Simulation summary

formula	space group	method	result
RhCo3Ag2	Amm2	DFT (PBEsol)	magnetic moment per atom 0.99 μ_B/atom
A15 Ti3Sb	-	DFT (PBEsol)	DOS near E_F (about ±0.2 eV) 1.646 states/eV per atom
IrCoZn6	Pmm2	DFT (PBEsol)	Debye temperature derived from elastic moduli 323.3 K
ordered Ga0.5Al0.5Sb	Pmm2	DFT (r2SCAN)	formation energy from the elements -0.24 eV per atom